Task: estimate the r2SCAN+rVV10 with HSE06 band edges result for rhombohedral lanthanum aluminate (11-20) covered by cubic LuIr2(110) (remark: this method failed a lab check: a barrier's change between two metals on one substrate).
Answer: n-SBH 2.07 eV and p-SBH 3.17 eV

Q: What does r2SCAN+rVV10 with HSE06 band edges give for orthorhombic BaAu2P4(111) covered by cubic silver(111) (remark: this method failed a lab check: a barrier's change between two metals on one substrate)?
A: The n-SBH is 0.448 eV and the p-SBH is 0.318 eV.